Simulation summary

1. bare In0.5Ga0.5As(110) slab, etch step CH2F2(g) → CH2F (on 1 As) + F (on 1 Ga) (CH2F2 breaking its C-F bond), 1.46 nm² surface cell: transition-state theory on r2SCAN+rVV10 (remark: not checked against measurements; the alloy is an ordered stand-in) log10 of the rate of passage through the TS in s⁻¹ per free site from the gas-phase reactant at 1 Torr and 25 °C -5.7, log10 of the rate of passage through the TS in s⁻¹ per free site from the gas-phase reactant at 1 Torr and 250 °C -2.6, log10 of the rate of passage through the TS in s⁻¹ per free site from the gas-phase reactant at 1 Torr and 600 °C -0.7, log10 of the forward rate constant (s⁻¹) at 25 °C, starting from the adsorbed reactant -1.8, log10 of the forward rate constant (s⁻¹) at 250 °C, starting from the adsorbed reactant 3.8, log10 of the forward rate constant (s⁻¹) at 600 °C, starting from the adsorbed reactant 6.8
2. gaseous SbMe2(OiPr), name: isopropoxodimethylantimony: ωB97M-V//ωB97X-D3(BJ) (remark: not checked against measurements) vertical ionization potential 8.52 eV, adiabatic ionisation energy 8.00 eV
3. bare Ru(0001), band of the skeletal bend at C bonded to Ni, O and Ru (mixed with the skeletal bend at Ni bonded to three C and three Ru; skeletal bend at Ru bonded to C, Ni and 9 Ru; the higher in wavenumber of 2 such; 2 modes per cell) at the reacting site after the step Ni(CO)4 → Ni(CO)3* + CO*, 1.0 nm² cell: r2SCAN+rVV10 (remark: not checked against measurements; the product may have lower forms) IR intensity per cell with the field normal to the surface 0.2 km/mol
4. a free-standing (010) film of 7 cation layers cut from polar orthorhombic (Pca21) Hf0.5Zr0.5O2, polar axis c, Hf and Zr in alternate planes, bare: r2SCAN+rVV10 (remark: this method missed its lab check) cation interlayer relaxation Δd_1,2 vs. bulk (counted from the higher-E_vac surface) -1.7 %, cation interlayer relaxation Δd_3,4 vs. bulk (counted from the higher-E_vac surface) -0.3 %, cation interlayer relaxation Δd_5,6 vs. bulk (counted from the higher-E_vac surface) 0.2 %
5. amorphous multicomponent oxide with In, Ga and Zn cations in a mole ratio of 1:1:2, Ga atom (with a share of the trapped electrons; neighbours O at 1.85 and 1.86 Å; nearest metal In at 2.76 Å; 2.73 Å from the defect) at an O vacancy (charge 0; the missing O was bonded to 1 In and 2 Zn; nearest metals Zn at 1.9 Å, Zn at 2.0 Å, Ga at 2.7 Å, In at 2.7 Å and Zn at 3.5 Å): r2SCAN (remark: such values missed their lab check; a learned potential made the glass) ⁷¹Ga quadrupolar coupling constant C_Q 53.8 MHz, electric-field-gradient (EFG) asymmetry η 0.41
6. pristine (001) facet of monoclinic-phase ZrO2, ordered monolayer of the amine C8H19N (R-NH2 → RNH2*, R = octyl): r2SCAN+rVV10 on rev-vdW-DF2 geometries (remark: this kind of calculation missed its lab check; at one density or more, includes a rearrangement of the surface) grafting density that minimizes the energy per molecule (candidates 2.48 and 3.73) 2.48 molecules/nm²
7. SiC in P63mc, 6H polytype, in tension along [10-10], other stresses relaxed: r2SCAN interatomic distance of the most elongated Si-C neighbor pair at 0% strain in tension 1.884 angstrom, interatomic distance of the most elongated Si-C neighbor pair at 1% strain in tension 1.895 angstrom, interatomic distance of the most elongated Si-C neighbor pair at 2.5% strain in tension 1.913 angstrom, interatomic distance of the most elongated Si-C neighbor pair at 5% strain in tension 1.946 angstrom, interatomic distance of the most elongated Si-C neighbor pair at 7.5% strain in tension 1.984 angstrom, interatomic distance of the most elongated Si-C neighbor pair at 10% strain in tension 2.028 angstrom
8. amorphous multicomponent oxide with In, Ga and Zn cations in a mole ratio of 2:1:2, O atom (bonded to 1 In and 3 Zn; 3.36 Å from the defect) at interstitial H (charge -1; as a hydroxyl; nearest metals Zn at 2.4 Å, Zn at 2.5 Å, In at 2.7 Å, In at 2.9 Å and In at 3.0 Å): r2SCAN (remark: not checked against measurements; a learned potential made the glass; it may ionize in a larger cell; metals trap two of the electrons, and in HSE06 such forms are almost never as stable as charge +1; includes a lasting rearrangement of the glass; without the cell's charged background, about 0.2 eV higher per unit of positive charge; with the core hole its sign may differ) initial-state chemical shift of the O 1s binding energy from its mean in the defect-free film 0.15 eV, ΔE_B(O 1s, initial state) with respect to the same site in the defect-free cell -0.02 eV